DFT results

initially clean asymmetric-dimer Ge(100)-p(2×2) with HCl added to a coverage of 0.8 × 10¹⁴ cm⁻², recoil ejection of Cl from the surface, primary knock-on atom Cl in the topmost position, 1 Cl–Ge bond to the slab, directed along the normal toward vacuum, 1.28 nm² cell, 0 K by r2SCAN molecular dynamics (remark: this method missed its lab check on differences between elements' cohesive energies; from the kinematics of one elastic head-on hit from behind, so not a sputtering threshold) -> lowest helium-ion bombardment energy capable of producing the threshold recoil 10.8 eV, lowest neon-ion bombardment energy capable of producing the threshold recoil 4.25 eV, lowest argon-ion bombardment energy capable of producing the threshold recoil 3.94 eV, lowest krypton-ion bombardment energy capable of producing the threshold recoil 4.70 eV, lowest xenon-ion bombardment energy capable of producing the threshold recoil 5.86 eV, threshold electron energy for knock-on ejection 59.9 keV
Ti substituting for Si at the coincidence interface of tetragonal MoSi2(110) with Si-terminated 3C-SiC(111), one solute atom per 0.71 nm², matched at 4:9 surface cells, rotated by 0.1°, SiC strained by -2% and -2.3% by RPBE (remark: the same calculation in r2SCAN missed its lab check; an idealized interface, with no sites tried inside the SiC) -> Rice-Wang change in cleavage work per impurity atom (negative when embrittling), impurity left on the MoSi₂ side of the cleaved interface 0.54 eV
gas-phase dissociative electron attachment e⁻ + TeMe(NiPr2) → Te(NiPr2) + CH3⁻ by B2GP-PLYP-D3(BJ)//ωB97X-D3(BJ) (remark: not checked against measurements) -> thermochemical threshold at 0 K 1.99 eV
monoclinic HfO2 [P21/c], C on O's site next to Sn on Hf's site, in its lowest form at each charge by DD-r2SCAN (remark: its two charges lie on unlike sites or axes; not checked against measurements) -> (2+/2-) level relative to the valence band maximum 3.39 eV, pressure dependence of the (+2/-2) level above EV, d(ET − EV)/dP 11 meV/GPa, pressure coefficient of the depth of the (+2/-2) charge transition level below the conduction band edge -3 meV/GPa
tantalum hemicarbide [P3̄m1], Ge diffusion via vacancies, at a Ta lattice site with a paired Ta vacancy, rich limits bounded by the pure elements or by spontaneously forming vacancies, no competing compounds included by PBEsol on r2SCAN geometries (remark: the same calculation in r2SCAN missed its lab check; diffusion in real samples may be far faster) -> Ea for diffusion, equilibrium cv, Ta-rich 8.57 eV, Ea for diffusion, equilibrium cv, C-rich 7.57 eV
first transition state in the aqueous cleavage of the Si-O bond of Si(CH3)(OH)2-OSiH3 (a cluster model of a low-k organosilicate) by F⁻, 4 further explicit waters, etchant at 1 mol/L, associative path; at this point: Si-F forms by B3LYP-D4/C-PCM -> Si–O(leaving group) distance 1.691 Å, absolute value of the imaginary frequency 120 1/cm, length of the forming Si–F bond 2.136 Å, angle between the incoming and leaving groups at the reaction center 172 deg
an extra W atom in amorphous In2O3, charge +6, mean over cells' lowest sites by r²SCAN (remark: a learned potential made the glass) -> QB(W) 3.11 e, net magnetic moment (spin) 0.0 Bohr magnetons
bilayer of α-In₂Se₃-type Al₂Te₃ (fourfold side up) on α-In₂Se₃-type Al₂Te₃ (fourfold side down) sliding from AbBcA BaCcB to AbBcA CbAaC stacking, stacking listed bottom to top, anions in uppercase by r2SCAN+rVV10 (remark: this method missed its lab check) -> Frenkel–Kontorova soliton width for a shear wall 4.37 nm
SiH2CH3 adsorbed on Ni-terminated δ-Ni2Si(100) (axes b < a < c) precovered with 22.9 Ni per nm², surface cell area 1.05 nm² by r2SCAN+rVV10//rev-vdW-DF2 (remark: the same calculation in rev-vdW-DF2 missed its lab check on clean surfaces; may include the slab's own magnetism) -> formation energy referenced to gas-phase CH₄, SiH₄ and H₂ -2.23 eV, change in adsorption energy relative to the clean surface (positive = weaker binding) -0.18 eV
carbon [Fd3̄m], substitutional Mg adjacent to substitutional N, charge +1, spin 1, about C3v symmetry, nucleus: Mg with 1 N at 1.80 Å and 11 C at 1.87 to 2.55 Å, part of the defect, 1.87 Å from the atom with the most spin by HSE (remark: the isotropic part lacks core polarization) -> ²⁵Mg isotropic hyperfine coupling constant 14.9 MHz, axial component b of the ²⁵Mg hyperfine tensor (A∥ = A_iso + 2b) 3.70 MHz
a free-standing (101) film of 6 cation layers cut from tetragonal (P42/nmc) HfO2, indexed on a 3.6 × 3.6 × 5.2 Å cell, bare, doped with 2 In for Hf and 1 O vacancy per 45 Å² cell, dopants in the middle layers by one-shot HSE06 on r2SCAN+rVV10 orbitals and geometries (remark: not checked against measurements; the doped film is only metastable; includes a rearrangement of a face) -> doping energy per In atom, bixbyite In₂O₃ source and m-HfO₂ sink 0.465 eV per In
a-Al₂O₃ surface at a coverage of 7.2 F nm⁻², etch step *AlF + *O + HF(g) + H2O(g) → *AlF-F + *O-H + H2O(g) (HF splitting its H-F bond over AlF and O, with H2O as the proton's relay), at a site with one Al, initially bonded to F at 1.78 Å and to O at 1.80, 1.88, 1.88 and 1.88 Å, 1.11 nm² cell by HSE06-D3(BJ)//r2SCAN+rVV10 (remark: not checked against measurements; a barrierless path may exist; a higher saddle may lie on the way; a lower path may exist; a surface atom is also pulled from its site; one patch of a glass that a learned potential made; one site of one small amorphous model; the saddle covers only a later part of the step; the saddle covers only part of the step; the surface is metastable, as it has a lower form) -> transition-state energy relative to the adsorbed products 0.03 eV
aqueous oxidation of the Si-Si bond of Si(BH3⁻)(SiH3)(OH)-SiH3 (a cluster model of silicon with boron) by peracetic acid, microsolvated by 3 additional waters, 1 mol/L etchant, concerted oxidation by ωB97M-V/SMD//B3LYP-D4 (remark: this method missed its lab check) -> effective activation Gibbs energy at 25 °C (maximum rise above the lowest preceding minimum, reactants included) 94.7 kJ mol⁻¹, log10(k_Eyring/s⁻¹) per bond at 25 °C with 1 mol/L etchant -3.8, common logarithm of the per-bond second-order rate constant k2 in L mol⁻¹ s⁻¹ (Eyring theory, 25 °C, infinite dilution) -3.8
tantalum monocarbide [Fm3̄m], Be diffusion via vacancies, on the Ta sublattice, in a pair with one Ta vacancy by optB86b-vdW on r2SCAN geometries (remark: not checked against measurements; the lowest pair isn't fully relaxed; activation energies built on it missed their lab check) -> 3D migration barrier 4.17 eV, highest saddle-point energy for solute jumps, relative to the most stable solute–vacancy pair 4.17 eV
amorphous InZnO_x (In/Zn = 2/1), O atom (neighbours In at 2.08 Å (which has 5 O), In at 2.08 Å (5 O), In at 2.18 Å (6 O)), non-defective cell, melt-quench realization 4, spectrum broadened by 1 eV, photon energies calibrated using the experimental ZnO peak by r2SCAN with a full core hole (remark: such values missed their lab check; a learned potential made the glass) -> O K-edge absorption onset at a cross section of 0.25 Mb 531.21 eV, centre of gravity of the oxygen K-edge X-ray absorption spectrum over 528–548 eV 538.37 eV, energy position of peak 1 of 2 in the O K-edge X-ray absorption near-edge structure 532.9 eV, O K-edge absorption peak energy (2nd of 2 peaks) 537.2 eV
gaseous TiH(iPr)3⁻, doublet, anion of: hydridotriisopropyltitanium by ωB97X-D3(BJ) -> zero point energy (ZPE) 7.584 eV